Calculated properties

[DFT-r2SCAN] orthorhombic YScCu2Si2 (Imm2, no. 44): average distance between Sc and its 12 nearest neighbours = 2.957 Å